First-principles data

Crystal & System & Theory & Remark & Result \\
\hline
Ru(0001) with a quarter monolayer of atomic oxygen adsorbed at hcp hollows in a (2×2) arrangement & C atom (bonded to 2 H and 2 C) of intact adsorbed (2,4-dimethylpentadienyl)(ethylcyclopentadienyl)ruthenium, coverage 0.99 per nm² & r²SCAN+rVV10 & - & d_C-H 1.10 Å; shortest C–C bond 1.50 Å; d_max(C–C) 1.52 Å; Δz above the uppermost heavy atom of the adsorbate-free surface 2.8 Å \\
amorphous HfO2 surface bearing 6.7 OH groups per nm² & reaction [C6H6N]* + HfCp2Cl2 → Cl* + [C6H6N]Hf(C5H5)2Cl (HfCp2Cl2 = dichlorobis(cyclopentadienyl)hafnium) at a full inhibitor layer of aniline (bound by aniline + OH* → C6H6N* + H2O; 4.2 per nm²), 1.19 nm² cell, gas at 10 Pa & transition-state theory on HSE06-D3(BJ)//r²SCAN+rVV10 & not checked against measurements; one patch of a glass that a learned potential made; with estimated vibrations & Arrhenius activation energy at 250 °C, relative to the adsorbed state 2.22 eV; log10 of the surface reaction rate constant relative to the adsorbed state, k in s⁻¹, T = 250 °C -8.0; log10 of the backward rate constant (s⁻¹) at 250 °C -6.7; −k_B d ln k_des/d(1/T) of the gaseous product at 250 °C 1.18 eV; log10 of the first-order rate constant for desorption of the gaseous product in s⁻¹ at 250 °C 6.5; log10 of the reaction probability at 250 °C -19.1 \\